| Formula | Space group | Case | Theory | Result |
|---|---|---|---|---|
| Li4ON2 | Immm | - | a learned potential, harmonic, on a structure that the potential relaxed and DFT didn't | lowest optical phonon at Γ (negative if imaginary) by a learned potential -135 cm⁻¹; highest phonon at Γ without the LO shift by a learned potential 1428 cm⁻¹; lowest phonon among the waves that double the cell (negative if imaginary) by a learned potential -134 cm⁻¹; most imaginary phonon (negative, or 0 if there is none) by a learned potential -135 cm⁻¹; top of the phonon spectrum by a learned potential 1428 cm⁻¹ |
| Ga$_5$Au$_3$Ba$_2$ | Ibam | - | DFT-r2SCAN | phonon-limited resistivity at 300 K along the best direction in r2SCAN 48.15 μΩ cm |
| TaCuSe$_2$ | P6$_3$mc | - | DFT-r2SCAN | density 8.97 g/cm³; energy above competing phases 109 meV/atom; cohesive energy 4.81 eV/atom; states at Fermi level 0.02 per eV per atom |
| Sc$_2$OS | R3m | - | DFT-r2SCAN | bulk modulus 132 GPa |
| Mg$_2$GeTe$_4$ | Pnma | temperature: 900, bands: hse06, carriers: holes, doping: 19 | strained cells' levels (r2SCAN, without spin-orbit coupling) | holes' deformation potential 2.0 eV |
| VB$_4$ | Pnnm | - | r2SCAN, with independent particles | film's extinction coefficient k at 365 nm 2.42; film's refractive index n at 365 nm 2.42 |
| Ga$_2$Ca$_2$O$_5$ | Ima2 | - | DFT-r2SCAN | hydrostatic piezoelectric coefficient 0.1 pC/N; least principal strain coefficient in a field along the polar axis -5.8 pC/N; largest piezoelectric shear coefficient 10.2 pC/N; largest coupling of a shear thickness vibration 4.7 % |
| Zr$_7$Se$_{12}$ | P-31m | - | DFT-r2SCAN | ratio of the second-greatest to the greatest of the three principal plasma energies 1; share of sunlight that a flat surface absorbs 65 %; transmittance of daylight through a film 10 nm thick 38 %; plasmonic quality −ε1/ε2 at 633 nm 0.00; reflectance at 633 nm 31 %; contrast of the reflectance between polarisations at 633 nm 9 points |